Calculated properties

Within r²SCAN+rVV10, initially bare InP(110), after adsorbing 5.4 H per nm² (1.47 nm² cell) (remark: from a provisional projection) is found to have a mean ICOHP of the intact In–P back bonds before modification, for surface In bonded to 1 H of the added atoms of -4.89 eV and a final-state average ICOHP of the unbroken back bonds to P of surface In atoms having 1 added H neighbours of -4.23 eV.
the gas-phase dissociative electron attachment e⁻ + 4-FC6H4NH2 → C6H6N⁻ (SMILES Nc1cc[c]cc1) + F (parent molecule: 4-fluoroaniline) was studied in B2GP-PLYP-D3(BJ)//ωB97X-D3(BJ) (remark: not checked against measurements), where its thermodynamic threshold (T = 0 K) equals 4.42 eV.
The reaction O-H* + O-Hf(C5H5)(NMe2)2* → (O)2Hf(C5H5)(NMe2)* + HNMe2 (later ligand exchange; following O-H* + HfCp(NMe2)3 → O-Hf(C5H5)(NMe2)2* + HNMe2; the grafted Hf is bonded to two O and one OH of the surface) on hydroxylated monoclinic-phase ZrO2 (001), bridging OH site density 7.5 per nm² (1.07 nm² cell) was studied in transition-state theory on rev-vdW-DF2//r²SCAN+rVV10 (remark: r2SCAN+rVV10 missed its lab check on barriers; the products lie above the transition state), where its log10 k (k in s⁻¹) at 100 °C equals 9.3, its log10 k (k in s⁻¹) at 200 °C equals 10.0, its log10 k (k in s⁻¹) at 300 °C equals 10.5 and its log10 k (k in s⁻¹) at 400 °C equals 10.8.
The reaction Ru(C6H6)(chd·H)* + H2 → RuH(C6H6)(chd·H)* + H* (with that H on an atom that held the fragment, and then RuC12H16 leaves to the gas) on amorphous SiO2 with 4.1 OH per nm², carrying the product of O-H* + Ru(C6H6)(chd) → O-Ru(C6H6)(chd·H)* (1.45 nm² cell, gas at 10 Pa) was studied in transition-state theory on r²SCAN+rVV10 (remark: not checked against measurements; one patch of a glass that a learned potential made; the precursor's own reaction is doubtful; the reference surface relaxed to a lower form; the slab has a lower form; with estimated vibrations), where its activation energy from the local Arrhenius slope for gaseous product desorption at 250 °C equals 1.27 eV, its log10 of the prefactor of desorption of the gaseous product in s⁻¹ at 250 °C equals 19.1 and its log10 k_des (k_des in s⁻¹) for the gaseous product at 250 °C equals 6.9.
Within LAK ΔSCF on r²SCAN geometries, an O atom (bonded to 3 Hf at 2.06 to 2.22 Å; 3.0 Å from the defect's centre; 3.2 Å into the monoclinic HfO2(001) from the electrode's outer plane) at interstitial O (2.1 Å into the monoclinic HfO2(001) from the electrode's outer plane) in a stack of Ti3AlC(001)/m-HfO2(001)/Ti3AlC(001) MIM structure (remark: atoms' shifts narrowly missed their lab check; one small model of the interface; includes a wider rearrangement of the stack; the stack's own moments are left out) is found to have an O 1s binding energy shift with respect to the same atom without the defect of -0.23 eV.
a single W adatom on a single pseudomorphic layer of Zn on Cu(111) was studied in transition-state theory on PBEsol with r²SCAN+rVV10's prefactor (remark: not checked against measurements; the adatom is metastable, as it's lower once it enters or rearranges the surface; functionals disagree on its spin; the added element's arrangement is assumed), where its surface-diffusion hop rate per path, lowest-barrier direction, 25 °C equals 18000 s⁻¹, its surface-diffusion hop rate per path, lowest-barrier direction, 100 °C equals 910000 s⁻¹, its surface-diffusion hop rate per path, lowest-barrier direction, 250 °C equals 7.9e+07 s⁻¹ and its surface-diffusion hop rate per path, lowest-barrier direction, 400 °C equals 9.3e+08 s⁻¹.
Within LAK on r²SCAN geometries, an O atom (bonded to 1 In, 2 Ga and 1 Zn; 3.96 Å from the defect) at interstitial H (charge -1; as H on metal; nearest metals Ga at 1.9 Å, In at 1.9 Å, Ga at 3.2 Å, Ga at 3.2 Å and Ga at 3.4 Å) in amorphous InGaZnO4 (remark: such values missed their lab check; a learned potential made the glass; usually not the lowest form at this charge; includes a lasting rearrangement of the glass) is found to have a ¹⁷O quadrupole coupling constant (C_Q) of -2.20 MHz.
Within CCSD(T)//ωB97X-D3(BJ), the gas-phase dissociative ionization e⁻ + MoO2MeCl → MoO2Cl⁺ + CH3 + 2 e⁻ (remark: not checked against measurements; some of this molecule's thresholds have a large triples correction) is found to have a thermodynamic threshold (T = 0 K) of 12.26 eV.